Calculated properties

Within r²SCAN+rVV10, the (1 1 2) facet of Ca5Ge2N6 (C2/c, no. 15) is found to have a γ_surf of 1.28 J/m².

Ag2MgGeS4 (Pc) was studied in r2SCAN, where its E_f equals -0.66 eV/atom.

Co2FeSe4 (C2/m, no. 12) was studied in r²SCAN+rVV10, where its E_f equals -0.32 eV/atom.

The (01-12) facet of Ta4V9 (R-3m, no. 166) was studied in r2SCAN, where its γ_surf equals 2.61 J/m².

Within r2SCAN, SrSc2Pt3 (Pnma, no. 62) is found to have a cell volume per atom of 20.8 Å³/atom.

Sr19Ga9N9 (C2/m, no. 12) was studied in r²SCAN+rVV10, where its energy cost of the most favourable interchange of two atoms of different species equals -0.04 eV.

SrSiO3 (Pm-3m, no. 221) was studied in r2SCAN, where its splitting between the lowest and next conduction bands at the conduction band minimum equals 2.65 eV, its closest approach in energy of the top valence band to the next lower band around the VBM equals 0.00 eV, its hole effective mass in the lightest direction equals 1.58 m₀, its mh* along the heaviest direction equals 1.58 m₀, its abs(Ev↑ − Ev↓) equals 0.00 eV and its VB1–VB2 splitting at the VBM equals 0.00 eV.

Within r2SCAN, the (-1 2 1) facet of Ni3Pt2 (P-1, no. 2) is found to have a work function of 5.09 eV.